Computed values

α-cristobalite SiO2(101) surface with 4.9 single silanol groups/nm², reaction O-Sn(NMe2)3* + H2S → O-Sn(NMe2)2(SH)* + HNMe2 (co-reactant's ligand exchange; following O-H* + Sn(NMe2)4 → O-Sn(NMe2)3* + HNMe2; the grafted Sn is bonded to one O of the surface), lateral cell size 1.63 nm² | r²SCAN+rVV10 (remark: this method missed its lab check on barriers) | activation barrier (from an intermediate) 0.24 eV | transition-state energy (relative to the separated reactants) -0.43 eV | reverse barrier (from the adsorbed products) 0.42 eV | overall barrier (largest rise from any state to a later one, desorption included) 0.24 eV
clean Si(111)-(2×2) with adatoms, reaction PH2C(CH3)3(g) → PHC(CH3)3* + H* (dissociative adsorption; PHC(CH3)3 goes to the Si rest atom and H to the Si adatom) at an adatom and the nearest rest atom (bare Si and bare Si), lateral cell area of 1.54 nm² | rev-vdW-DF2//r²SCAN+rVV10 (remark: r2SCAN+rVV10 missed its lab check on barriers; the path was followed in a higher electronic state; the surface has already gained unpaired spins) | activation barrier (from the adsorbed state) 0.17 eV
(OH + H)/Ge(100)-(2×1) (one pair on each dimer, every OH on the same side of the row), etch step (*Ge)2(*GeH)Ge(OH) + HF(g) → (*Ge)2GeF(OH) + *GeH2 (HF breaking the Ge-Ge dimer bond), at the Ge initially bonded to O at 1.80 Å and to Ge at 2.44, 2.45 and 2.51 Å, breaking its 2.51 Å bond, 1.28 nm² cell | HSE06-D3(BJ)//r²SCAN+rVV10 with a ωB97M-V cluster correction (remark: r2SCAN+rVV10 missed its lab check on barriers) | activation barrier (from the adsorbed state) 1.86 eV | transition-state energy (relative to the separated reactants) 1.14 eV | reverse barrier 1.72 eV
bare monoclinic ZrO2(001), etch step NF3(g) → F (on 2 Zr) + NF2 (near the surface, with no covalent bond to it) (NF3 breaking its N-F bond), 1.07 nm² cell | r²SCAN+rVV10 (remark: not checked against measurements; the surface is metastable, as it has a lower form) | activation barrier (from the adsorbed state) 0.15 eV | transition-state energy (relative to the separated reactants) -0.33 eV | reverse barrier 0.83 eV | overall barrier (largest rise from any state to a later one) 0.15 eV
fluorinated anatase TiO2(101), with 5.2 terminal F and 5.2 bridging F per nm², etch step *TiF2 + *O + HF(g) + H2O(g) → *TiF2-F + *O-H + H2O(g), where F is shared with Ti (HF splitting its H-F bond over TiF2 and O, with H2O as the proton's relay), 1.16 nm² cell | HSE06-D3(BJ)//r²SCAN+rVV10 (remark: not checked against measurements; a higher saddle may lie on the way; the saddle covers only a later part of the step) | activation barrier (from the adsorbed state) 0.76 eV | transition-state energy (relative to the separated reactants) 0.09 eV | overall barrier (largest rise from any state to a later one, desorption included) 1.42 eV
β-Si3N4(0001) with NH2 and NH coverages of 6.0 and 6.0 nm⁻², etch step (*N)SnF3 + HF(g) + H2O(g) → *NH + H2O(g) + SnF4(g) (HF breaking the last Sn-N back bond, with H2O as the proton's relay; once the site has reacted with 2 HF; Sn in place of the reacting Si atom; the site also has a dative bond to *NH; the site also has a dative bond to *NH2), 1.50 nm² slab model | r²SCAN+rVV10 (remark: this method missed its lab check on barriers; a higher saddle may lie on the way; a proton is already shared or passed in the adsorbed state; the saddle covers only part of the step) | activation barrier (from the adsorbed state) 1.48 eV
fluorinated monoclinic HfO2(-111), with 18.3 F per nm², etch step *HfF5 + *O + HF(g) + HF(g) → *HfF5-F + *O-H + HF(g) (HF splitting its H-F bond over HfF5 and O, with a second HF as the proton's relay), 1.31 nm² cell | RPBE//r²SCAN+rVV10 (remark: not checked against measurements; other bonds change too; the barrier may be largely the molecule's release from another site; the surface is metastable, as it has a lower form) | activation barrier (from an intermediate) 1.27 eV
surface-fluorinated α-Al2O3(0001), 10.2 F nm⁻², ligand transfer F* + GeCl4 → Cl* + GeFCl3, which hands Cl to a top Al atom (originally bonded to 2 O and 2 F), A = 1.37 nm² per surface cell | r²SCAN+rVV10 (remark: this method missed its lab check on barriers; the starting site has a lower form) | activation barrier (from the adsorbed state) 0.43 eV | transition-state energy (relative to the separated reactants) -0.04 eV | reverse barrier (from the adsorbed products) 0.38 eV
otherwise clean Si(001)-2×1, with its top layer of Ge, reaction CH2CH(CH3)2* → H* + CH2C(CH3)2(g) (β-hydride elimination; the group's β H atom goes to a surface Ge atom that is two bonds from its site) at the two atoms of one dimer (Ge-CH2CH(CH3)2 and Ge-H), 2.36 nm² cell | RPBE//r²SCAN+rVV10 (remark: not checked against measurements; a state with two lone dangling bonds may have a lower, spin-polarized form) | activation barrier 1.37 eV | reverse barrier (from the adsorbed products) 0.43 eV | overall barrier (largest rise from any state to a later one, desorption included) 1.37 eV
Pd(111) bearing 1.0 terrace F per nm², etch step *PdF + *F → PdF2(g) (the Pd is an adatom, and takes F from the terrace), A = 1.05 nm² per surface cell | RPBE//r²SCAN+rVV10 (remark: not checked against measurements; its electronic state is in doubt; the saddle may be that of another motion) | activation barrier -0.01 eV | reverse barrier (from the adsorbed products) 0.80 eV
Au(111) clean surface, reaction NH3 → NH2* + H* (dissociative adsorption), lateral cell area of 1.16 nm² | r²SCAN+rVV10 (remark: this method missed its lab check on barriers) | activation barrier (from the adsorbed state) 2.17 eV | transition-state energy (relative to the separated reactants) 1.50 eV | reverse barrier 0.23 eV
amorphous CaMgSi2O6, reaction Si-O + NH3 → Si-NH2 + H-O of one molecule with one Si-O bond, at one 1.6 Å bond picked as typical, with the attacked Si bonded to 4 O, and the leaving O to 1 Si, 1 Mg and 1 Ca at angles of 118° and 144° to the bond | PBE0-D3(BJ) on r²SCAN+rVV10 geometries (remark: barely checked against measurements; a learned potential made the glass; other bonds change too; probably about 0.2 eV too low, to judge by coupled cluster on molecules; the search is unsure in glasses with a metal; includes the molecule's move from another atom, where it may react more easily; leaves out any barrier to the bond's final parting) | activation barrier (from the molecule's lowest state beside the bond) 1.45 eV
H-covered GaP(001)-2×2, reaction Ga(C2H5)3(g) + H* → Ga(C2H5)2* + C2H6(g) (exchange with a surface group; the molecule's C atom bonds to the surface group's H atom, and the rest of the molecule stays on the surface) at a surface P atom, each dimer carrying one hydrogen atom, supercell area 1.18 nm² | HSE06-D3(BJ)//r²SCAN+rVV10 (remark: not checked against measurements) | activation barrier (from the adsorbed state) 0.87 eV | transition-state energy (relative to the separated reactants) -0.54 eV | reverse barrier (from the adsorbed products) 1.15 eV
GaN(0001) surface with spectator H adatoms away from the reaction site, reaction Zn(C2H5)2(g) + NH2* → NH(ZnC2H5)* + C2H6(g) (exchange with a surface group; the two bonds swap partners) at a surface Ga atom, H on 3 of every 4 surface atoms, including a neighbouring Ga, 1.05 nm² slab cell | HSE06-D3(BJ)//r²SCAN+rVV10 (remark: not checked against measurements; a barrierless path may exist; a higher saddle may lie on the way; the saddle covers only a later part of the step; the surface rearranged as it relaxed) | activation barrier (from the start of the path) 1.73 eV | transition-state energy (relative to the separated reactants) -0.90 eV | overall barrier (largest rise from any state to a later one, desorption included) 1.87 eV
a-SiC:H (42 at.% H, Si40C44H60), reaction Si-CH3 + H2S → Si-SH + CH4 of one molecule with one Si-CH3 bond, at the bond with the lowest TS energy found | r²SCAN on r²SCAN+rVV10 geometries (remark: barely checked against measurements; the glass is a bond-switching model; probably about 0.2 eV too low, to judge by coupled cluster on molecules) | activation barrier (from the molecule's lowest state beside the bond) 1.94 eV
otherwise bare GaAs(110) with its in-plane lattice constants changed by +1.5%, reaction H* + H* → H2(g) (recombinative desorption) at two bonded surface atoms (Ga-H and As-H), lateral cell area of 1.39 nm² | rev-vdW-DF2//r²SCAN+rVV10 (remark: r2SCAN+rVV10 missed its lab check on barriers; a higher saddle may lie on the way) | activation barrier 1.30 eV | reverse barrier (from the adsorbed products) 1.33 eV